DFT results

compound	symmetry	case	functional	remark	result
B3 aluminum phosphide	-	point defect V_Al (q = 0), 54-atom cell	revPBE	doubtful: the moment doesn't fit the electron count, so bands are partly filled on this k-mesh	total spin moment m_s of the cell 1.248 μ_B; maximum site-projected spin moment 0.119 μ_B
PdCd3	Pm-3m	(111) surface, 9.6 Å film	DFT (LDA)	doubtful	electronic DOS in a window of about ±0.2 eV centered on the Fermi energy 0.522 states/eV per atom